First-principles data

When a free-standing (111) film of 5 cation layers cut from monoclinic (P21/c) Hf0.5Zr0.5O2 (Hf and Zr in alternate planes, with 2 × (O replaced by 2 F) on each face per 49 Å² cell) is calculated with r2SCAN+rVV10 (remark: not checked against measurements; the k-mesh can miss a band edge), the electron affinity (from the bulk band edge, face with the higher vacuum level) is 4.25 eV and the electron affinity (from the bulk band edge, face with the lower vacuum level) is 4.19 eV.
When wurtzite GaN with Ca on 8.33% of the cation sites and Zr on 8.33% of the cation sites ((0001) film at 0% biaxial strain, one quasi-random Ga40Ca4Zr4N48 cell) is calculated with r2SCAN+rVV10, the mean Bader charge of Ga is 1.65 e, the mean Bader charge of Ca is 1.46 e, the mean Bader charge of Zr is 2.31 e and the mean Bader charge of N is -1.68 e.
When a Zr atom (in C9H17N2Zr; bonded to 2 N and 5 C, and to O of the surface) of reacted ZrCp(NMe2)3 (split into C9H17N2Zr (on O) and C2H6N (on Si)) on dehydrated amorphous SiO₂ surface exposing strained silicon atoms and bearing 1.4 free OH groups per square nanometer (adsorbed at an areal density of 0.69/nm²) is calculated with r2SCAN ΔSCF on r2SCAN+rVV10 geometries (remark: not checked against measurements; one small patch, and a learned potential made the glass; the surface is metastable, as it has a lower form; other products may be lower; less sure for a transition metal in a compound), the core-level Zr 3d5/2 binding-energy shift (relative to Zr bonded to 3 N and 5 C in gaseous ZrCp(NMe2)3) is 0.59 eV, the initial-state part of the Zr 3d5/2 shift (relative to Zr bonded to 3 N and 5 C in gaseous ZrCp(NMe2)3) is 1.02 eV and the final-state (screening) part of the Zr 3d5/2 shift (relative to Zr bonded to 3 N and 5 C in gaseous ZrCp(NMe2)3) is -0.43 eV.
When the reaction Ge-H* + BCl3 → Ge-Cl* + BHCl2 on Ge(100) (2×1) reconstructed surface with every dimer atom capped by one H (supercell area of 1.28 nm²) is calculated with r2SCAN+rVV10, the length of the new Ge-Cl bond in the product is 2.19 Å.
When the Al primary knock-on atom (PKA) in aluminum oxide (corundum structure, PKA coordinated by 6 O, 190-atom supercell at 0 K, recoil direction [0.57 0.43 -1 -0.31], 3° from the direction to a bonded neighbor, impact parameter 0.1 Å with the O atom 1.9 Å ahead) is calculated with r2SCAN molecular dynamics (remark: this method missed its lab check in oxides), the threshold displacement energy (for any lasting damage) is 37.4 eV and the threshold displacement energy (for a Frenkel pair, not necessarily of the struck atom) is 37.4 eV.
When the etch step (*Si)2SnF2 + F2(g) → (*Si)SnF3 + *SiF (F2 breaking the Sn-Si back bond; once the site has reacted with 1 F2; Sn in place of the reacting Si atom) on (2×1)-reconstructed Si(100) surface with each dimer atom capped by a single F (in-plane cell area of 1.18 nm²) is calculated with rev-vdW-DF2//r2SCAN+rVV10 (remark: not checked against measurements), the reaction energy (from the separated reactants to the product) is -6.17 eV.
When monoclinic zirconium dioxide (space group P2₁/c, no. 14) (O_3c site) is calculated with hybrid DFT (HSE06), the distance from O to Zr (the nearest Zr) is 2.05 Å, the stretching force constant between O and Zr (the nearest Zr) is 6.0 eV/Å², the distance from O to Zr (the 2nd nearest Zr) is 2.07 Å, the stretching force constant between O and Zr (the 2nd nearest Zr) is 5.3 eV/Å², the distance from O to Zr (the 3rd nearest Zr) is 2.16 Å and the stretching force constant between O and Zr (the 3rd nearest Zr) is 2.8 eV/Å².
We ran r2SCAN molecular dynamics on one impact of a neutral 50 eV Ar atom on bare monoclinic HfO2(-111) (incident along the normal, aimed at a point 0.1 Å from the highest atom, which is O, on a line that passes 0.10 Å from O at the top and 1.82 Å from Hf 0.9 Å below the top, slab at 0 K, depths below the host's highest atom, negative above it) (remark: one trajectory, not a mean) and found that its gain in potential energy (at 0.8 fs) is -0.01 eV, its gain in potential energy (at 5 fs) is 0.16 eV, its gain in potential energy (at 9.2 fs) is 1.89 eV, its gain in potential energy (at 13.6 fs) is 11.00 eV, its gain in potential energy (at 19.2 fs) is 22.08 eV and its gain in potential energy (at 20.4 fs) is 23.24 eV.
We ran optB88-vdW//rev-vdW-DF2 on N₂H₄* → 2 NH₂* on Cl-precovered Mo(110) (8.9 Cl/nm²) (A = 1.12 nm²) (remark: not checked against measurements; the layer rearranges into a higher form than its reference, and a lower one may exist) and found that its reaction energy (each species adsorbed separately) is -1.75 eV.
When Cl on O's site (2.1 Å into the monoclinic HfO2(010) from the electrode's outer plane; nearest its centre are Cl at 0.0 Å, W at 2.6 Å and W at 2.6 Å) in a stack of metal-insulator-metal stack (monoclinic HfO₂(010), W(110) electrodes, O excess of 5.6 atoms/nm²) is calculated with PBEsol on r2SCAN geometries (remark: atoms' shifts narrowly missed their lab check; one small model of the interface; includes a wider rearrangement of the stack; atoms move off their sites), the initial-state W 4f binding-energy shift caused by the defect (one atom 2.6 Å from the defect's centre, the lower in value of 2 sorts there) is -0.48 eV, the initial-state W 4f binding-energy shift caused by the defect (one atom 2.6 Å from the defect's centre, the higher in value of 2 sorts there) is -0.01 eV, the initial-state Hf 4f binding-energy shift caused by the defect (one atom 2.7 Å from the defect's centre) is 0.21 eV, the initial-state O 1s binding-energy shift caused by the defect (one atom 2.8 Å from the defect's centre, the lower in value of 2 sorts there) is -0.63 eV, the initial-state O 1s binding-energy shift caused by the defect (one atom 2.8 Å from the defect's centre, the higher in value of 2 sorts there) is -0.16 eV and the initial-state Hf 4f binding-energy shift caused by the defect (one atom 3.0 Å from the defect's centre) is 0.48 eV.
When a surface Ti atom (bonded to H and 8 Si; level with the adsorbate-free surface's top heavy atom) beside reacted GeH4 (split into GeH3 (on Si and Ti) and H (on Si and Ti)) on clean C54-TiSi₂(001) (adsorbed at an areal density of 0.64/nm²) is calculated with PBEsol ΔSCF on r2SCAN+rVV10 geometries (remark: its lab check passed, but had no case like this; the thin slab distorts; the surface is metastable, as it has a lower form; its calibration, in a metal, may not carry over; other products may be lower), the core-level Ti 2p3/2 binding energy (from the Fermi level, calibrated to one measured line) is 453.85 eV.
We ran DFT (r2SCAN) on a free-standing 1.15 nm thick (100) film of ZrN (space group Fm-3m) (5 atomic layers) (remark: not checked against measurements) and found that its excess energy over the bulk crystal (0 K) is 0.203 eV/atom and its excess energy per nominal surface area (0 K) is 1.55 J/m².